Calculated properties

C4 N2 Nb3 Ta3 [C2] | BLYP (remark: doubtful: it includes the strain energy of another functional's geometry) | excess enthalpy over a mechanical mixture of C2 TaNbN$_{2}$ and C2 TaNbC$_{2}$: -33.52 meV/atom